Simulation summary

We ran r2SCAN+rVV10//rev-vdW-DF2 on H atom adsorbed on Ru(0001) at a CO precoverage of 7.5 nm⁻² (cell cross-section 1.59 nm^2) (remark: the same calculation in rev-vdW-DF2 missed its lab check on clean surfaces; the clean surface's cell may differ in width) and found that its E_ads − E_ads(clean surface), positive if weaker is 0.13 eV.

When MoF6 adsorbed on Mo(110) precovered with 23.2 B per nm² (1.12 nm² cell) is calculated with RPBE//rev-vdW-DF2 (remark: the same calculation in rev-vdW-DF2 missed its lab check on clean surfaces; it binds differently on the clean surface), the E_ads − E_ads(clean surface), positive if weaker is 1.59 eV.